Calculated properties

Crystal	Symmetry	Case	Theory	Remark	Result
Mg2HfSiO6	Cc	-	HSE06@PBE	-	theoretical energy band gap 6.4 eV
FeNiB2	Pmn21	+1.2% biaxial strain in the (001) plane	DFT-PBE	-	cell volume per atom 8 Å³/atom
ordered NbWS3.5Se0.5	P3m1	-1.5% uniaxial strain along [1-100]	rev-vdW-DF2	doubtful	density of states within about 0.4 eV of the Fermi energy 0.366 states/eV per atom
cubic perovskite PbSnO3	Pm-3m	-	SCAN	-	electron band mass 0.27 m_0